orthorhombic PtSi(010) (Pnma), thickness t = 9.0 Å
functional: optB88-vdW
calculated band gap: 0.0 eV
lab value: bulk PtSi (B31, Pnma): band gap 0 eV (a metal, no gap)

Ag2ClBr (R-3m), neutral Cl vacancy (V_Cl), -1.5% biaxial strain in the (0001) plane (cubic {111}), 28-atom supercell
functional: GFN1-xTB (tight binding)
calculated widest gap near the Fermi level: 1.541 eV
calculated gap between filled and empty levels: 0.000 eV

ZnCdMg2O4(11-20) (R-3m), thickness t = 4.6 Å
functional: PBE+D3(BJ)
remark: doubtful: it includes the strain energy of another functional's geometry
surface energy: 2.1 J/m²

GaAlSbBi (R3m), Se-on-Sb substitution (Se_Sb), on 1 of 7 sublattice sites
functional: PBE
remark: doubtful
substitution energy: -0.5 eV

Al3CuLa(100) (I4mm), thickness t = 6.4 Å
functional: PBEsol
surface energy: 1.4 J/m²

GeSb2Te4 (R3m), freestanding sheet, number of layers: 1
functional: RPBE
remark: doubtful
ionization energy: 4.9 eV

LuFeAlO4 (Cm)
functional: AM05
remark: doubtful
density of states within about 0.4 eV of the Fermi level: 0.388 states/eV per atom
spin polarisation near the Fermi level: -99.77 %

tetradymite-type Sb2SeTe2 (R-3m)
functional: PBE+D3(BJ)
formation energy: -0.2 eV per atom